1. ordered HfTe0.5Se0.5S, nanosheet, +1% biaxial strain in its plane: PBEsol mean electron mass 0.37 m_e
2. lanthanum orthotantalate [P2_1/c, #14]: AM05 (remark: doubtful) mean electron mass 0.63 m_e